{"compound": "melt-quenched amorphous InGaZnO4 (quench rate 3 K/ps)", "system": "O atom (neighbours Ga at 1.83 Å (which has 4 O), In at 2.20 Å (5 O), In at 2.26 Å (6 O), In at 2.42 Å (6 O); 3.34 Å from the defect) at an O vacancy (charge +1; the missing O was bonded to 2 In and 1 Ga; nearest metals In at 2.0 Å, Ga at 2.0 Å, In at 2.1 Å, Ga at 3.3 Å and Zn at 3.5 Å)", "method": "HSE06 on r2SCAN geometries", "remark": "a learned potential made the glass; it may ionize in a larger cell; this form is never the stable one in HSE06", "integrated s spin density within the atom's PAW sphere [electrons]": 0.006, "p component of the local spin magnetization in the PAW sphere [electrons]": 0.043}